Computed values

compound; space group; case; method; remark; ρa(673 K), phonon-limited [micro-ohm cm]; phonon-limited electrical resistivity along b at 673 K [micro-ohm cm]; electron-phonon resistivity at 673 K along [001] [micro-ohm cm]; phonon-limited electrical resistivity at 673 K, averaged over directions [micro-ohm cm]
Au3Hf; Pmmn; cell chosen so that a < b; PBEsol + Boltzmann transport; the same calculation in r2SCAN missed its lab check; 47.0; 30.9; 73.7; 44.6
Nb5B6; Cmmm; with the a axis shorter than b; r²SCAN with spin–orbit coupling + Boltzmann transport; the same calculation in r2SCAN missed its lab check; 31.0; 34.8; 38.9; 34.6